{"compound": "InAlO3", "space_group": "R3c, no. 161", "system": "Pb-on-In substitution, 1 out of 8", "method": "RPBE", "net spin moment of the cell [μB]": 0.926, "largest spin moment on one atom [μB]": 0.210}
{"compound": "Sn4S7Se", "space_group": "R3m", "system": "As substituting for S (site 2 of 3), 14.3% As", "method": "LDA", "remark": "doubtful", "net spin moment of the cell [μB]": 0.001, "largest spin moment on one atom [μB]": 0.000}
{"compound": "Ga2AlAsSb2", "space_group": "Cm, no. 8", "system": "neutral Ga vacancy (site 3 of 4), 36-atom host supercell", "method": "PBE", "remark": "doubtful", "net spin moment of the cell [μB]": 0.104, "largest spin moment on one atom [μB]": 0.012}
{"compound": "HfTi3O8", "space_group": "P-4m2", "system": "neutral Hf vacancy, 48-atom cell", "method": "PBEsol", "net spin moment of the cell [μB]": 3.927, "largest spin moment on one atom [μB]": 0.626}
{"compound": "zinc-blende aluminum arsenide", "system": "neutral Al vacancy, 54-atom host supercell", "method": "PBE", "remark": "doubtful: the moment doesn't fit the electron count, so bands are partly filled on this k-mesh", "net spin moment of the cell [μB]": 1.248, "largest spin moment on one atom [μB]": 0.114}
{"compound": "rock-salt magnesium oxide", "system": "neutral interstitial F, 54-atom host supercell", "method": "PBEsol", "net spin moment of the cell [μB]": 1, "largest spin moment on one atom [μB]": 0.567}
{"compound": "ordered W0.25Mo0.75S2", "space_group": "Pmm2, no. 25", "system": "neutral Mo vacancy (site 2 of 3), 24-atom host supercell", "method": "LDA", "remark": "doubtful: the moment doesn't fit the electron count, so bands are partly filled on this k-mesh", "net spin moment of the cell [μB]": 1.685, "largest spin moment on one atom [μB]": 0.238}
{"compound": "cuprous chromite", "space_group": "C2/m, no. 12", "system": "Pb-on-Cr substitution, 1 out of 8", "method": "PBEsol", "net spin moment of the cell [μB]": 2.001, "largest spin moment on one atom [μB]": 2.709}
{"compound": "Mn4Al11", "space_group": "P-1", "system": "Co substituting for Mn (site 1 of 2), 1 in 8", "method": "PBE", "net spin moment of the cell [μB]": 1.997, "largest spin moment on one atom [μB]": 1.488}
{"compound": "silica", "space_group": "Ima2, no. 46", "system": "N-on-O substitution (site 3 of 3), x_N = 4.17%", "method": "PBEsol", "net spin moment of the cell [μB]": 1, "largest spin moment on one atom [μB]": 0.527}
{"compound": "HfZrSi2O8", "space_group": "I-4m2", "system": "neutral Si vacancy (site 1 of 2), 36-atom cell", "method": "PBEsol", "net spin moment of the cell [μB]": 4, "largest spin moment on one atom [μB]": 0.786}
{"compound": "ordered In0.8Al0.2P0.6As0.4", "space_group": "R3m, no. 160", "system": "C-on-P substitution (next to 3 Al and 1 In), x_C = 16.7%", "method": "PBE+D3(BJ)", "remark": "doubtful", "net spin moment of the cell [μB]": 0.281, "largest spin moment on one atom [μB]": 0.127}
{"compound": "ordered W0.5Mo0.5Se2", "space_group": "P-3m1, no. 164", "system": "neutral Mo vacancy, 36-atom host supercell", "method": "rev-vdW-DF2", "remark": "doubtful: the moment doesn't fit the electron count, so bands are partly filled on this k-mesh", "net spin moment of the cell [μB]": 0.693, "largest spin moment on one atom [μB]": 0.112}
{"compound": "rutile tin dioxide", "space_group": "P4_2/mnm, no. 136", "system": "N-on-O substitution, +2% (001) epitaxial strain, dopant fraction 1/16", "method": "LDA", "net spin moment of the cell [μB]": 1, "largest spin moment on one atom [μB]": 0.850}
{"compound": "ordered Sn0.5Si0.375Ge0.125O2", "space_group": "Imm2, no. 44", "system": "neutral Sn vacancy (site 3 of 4), 24-atom host supercell", "method": "r2SCAN", "net spin moment of the cell [μB]": 4, "largest spin moment on one atom [μB]": 0.525}
{"compound": "CdZn2Te3", "space_group": "P3m1", "system": "neutral Cd vacancy, 24-atom cell", "method": "PBEsol+D3(BJ)+U", "remark": "doubtful: the moment doesn't fit the electron count, so bands are partly filled on this k-mesh", "net spin moment of the cell [μB]": 0.631, "largest spin moment on one atom [μB]": 0.069}
{"compound": "Ge2SiN4", "space_group": "I-42d, no. 122", "system": "vanadium-on-Si substitution, 1 out of 4", "method": "r2SCAN", "net spin moment of the cell [μB]": 0.999, "largest spin moment on one atom [μB]": 0.963}
{"compound": "ordered Ga0.75Al0.25P0.75As0.25", "space_group": "R3m, no. 160", "system": "neutral Ga vacancy (site 2 of 3), 32-atom host supercell", "method": "revPBE", "remark": "doubtful", "net spin moment of the cell [μB]": 0.161, "largest spin moment on one atom [μB]": 0.034}
{"compound": "perovskite potassium magnesium fluoride", "system": "neutral K vacancy, 35-atom host supercell", "method": "PBE+D3(BJ)", "net spin moment of the cell [μB]": 1, "largest spin moment on one atom [μB]": 0.062}
{"compound": "SnSi3O8", "space_group": "P2/m", "system": "N substituting for O (site 4 of 4), 6.25% N", "method": "PBEsol", "net spin moment of the cell [μB]": 1, "largest spin moment on one atom [μB]": 0.282}
{"compound": "rhombohedral Al4C3", "space_group": "R-3m", "system": "neutral C vacancy (6-fold site), under -1.5% of biaxial strain in the (0001) plane, 28-atom cell", "method": "TPSS", "remark": "doubtful: the moment doesn't fit the electron count, so bands are partly filled on this k-mesh", "net spin moment of the cell [μB]": 0.657, "largest spin moment on one atom [μB]": 0.021}
{"compound": "willemite-II Si3N4", "space_group": "I-43d", "system": "Ga substituting for Si, 1 in 12", "method": "PBEsol", "remark": "doubtful", "net spin moment of the cell [μB]": 1}
{"compound": "HfTiZr2O8", "space_group": "C222", "system": "neutral Zr vacancy, 36-atom cell", "method": "PBEsol", "net spin moment of the cell [μB]": 4, "largest spin moment on one atom [μB]": 0.727}
{"compound": "TiV3O8", "space_group": "Cmmm, no. 65", "system": "Cl-on-O substitution (site 3 of 3), 1 out of 16", "method": "HSEsol", "net spin moment of the cell [μB]": 7, "largest spin moment on one atom [μB]": 1.100}